At the DFT-r2SCAN level, a manganese substitutional on palladium (Mn_Pd) (site 2 of 4) in tetragonal Pd9Ni2Te in P4/mmm, tetragonal (1 in 18) (remark: doubtful: the cells may be in different spin or electronic states, so their differences needn't come from the stated change) shows a substitution energy of -1.52 eV.
According to DFT-PBEsol, a neutral nitrogen monovacancy (V_N) in trigonal Hf4ZrTiN6 in P3, trigonal (36-atom cell, from the pure elements) has a defect formation energy of 3.43 eV.